Computed values

With GGA-PBEsol, we obtain for the (100) surface of CrCS (space group Pmn21) (4.3 Å film) (remark: doubtful) a surface formation energy of 1.1 J m-2.

Calculations on Ta2CSe (space group Imm2) with PET-OMat-S (machine-learned potential) (remark: without LO-TO splitting) yield a highest phonon wavenumber at q = 0 (without LO–TO splitting) of 533 1/cm.